Simulation summary

At the HSE06 (VASP, free layers: 2, layers: 6) level, O/Hf(0001) at +1.5% strain (remark: may be unconverged) shows an adsorbate-induced work function change at 1/4 ML of -0.48 eV.
At the the mean of r²SCAN and BEEF-vdW level, O* on the Os(0001)-supported Co monolayer with -3% applied strain (remark: may be unconverged) shows an adsorbate-induced work function change at 1/4 ML of 0.58 eV.